DFT results

Calculations on VPdTe4 (Cm) with HSE06+D3(BJ) yield a total magnetic moment per atom of 0.18 μB/atom.
With DFT (PBEsol), we obtain for Ru2CoNi (R-3m) a total magnetic moment per atom of 0.26 μB/atom.